According to r2SCAN meta-GGA, Zn2MgTe3 (Imm2) has a first-shell Mg bond distance (max.) of 2.798 Å.
At the DFT (PBE) level, Mg3ZnO4 (Imm2) (+1% uniaxial strain along [100]) shows a first-shell Mg bond distance (max.) of 2.150 Å and an avg. transverse strain ε_T of -0.387 %.
According to DFT (PBEsol), ZnMgSe2 (Cm) (-2.4% uniaxial strain along [001]) has a first-shell Mg bond distance (max.) of 2.566 Å and an avg. transverse strain ε_T of 0.821 %.
According to DFT (PBE), clinopyroxene MgGeO3 (C2/c) (at 3 GPa) has a first-shell Mg bond distance (max.) of 2.188 Å and a volume strain ε_V of -2.548 %.
According to DFT (PBE), Cd3MgS4 (Amm2) has a first-shell Mg bond distance (max.) of 2.489 Å.
At the DFT (PBEsol) level, ZnCdMg2O4 (Pm) (-1% biaxial strain in the (001) plane) shows a first-shell Mg bond distance (max.) of 2.015 Å and an out-of-plane strain normal to (001) of 1.109 %.
According to DFT (PBE), MnMgF4 (Cmmm) has a first-shell Mg bond distance (max.) of 2.054 Å.
At the DFT (PBEsol) level, magnesium metavanadate (C2/m) (-0.8% uniaxial strain along [100]) shows a first-shell Mg bond distance (max.) of 2.187 Å and an avg. transverse strain ε_T of 0.026 %.
According to DFT-LDA, GaMg14Ba (Amm2) has a first-shell Mg bond distance (max.) of 3.442 Å.
According to r2SCAN meta-GGA, Mg2Cd2SSeTe2 (Pmm2) (+1% biaxial strain in the (001) plane) has a first-shell Mg bond distance (max.) of 2.779 Å and an out-of-plane strain normal to (001) of -1.481 %.
At the r2SCAN meta-GGA level, SnZrMg4O8 (P2/m) (+4.5% biaxial strain in the (001) plane) shows a first-shell Mg bond distance (max.) of 2.542 Å and an out-of-plane strain normal to (001) of -2.923 %.
According to DFT (PBE), NiMgO2 (C2/m) (-0.75% biaxial strain in the (001) plane) (remark: doubtful) has a first-shell Mg bond distance (max.) of 2.143 Å and an out-of-plane strain normal to (001) of 0.511 %.